Computed values

- Ba2FeSi2O7 in P-421m: PBE+U volume 15.9 Å³ per atom
- FeCoMnNi in Pmmm, uniaxial strain ε = -2% along [100]: GGA-PBEsol volume 10.3 Å³ per atom
- cubic SrTiO3 in Pm-3m, -3% uniaxial strain along [001], other dimensions held: GW (G₀W₀@LDA) calculated band gap 3.41 eV; vs experiment: unstrained SrTiO3 (cubic perovskite, Pm-3m): band gap = 3.2 eV
- InAlN2 in R3m, same cell size and shape as InGaN2: GGA-PBEsol hole mass (harmonic mean over directions) 0.294 m_e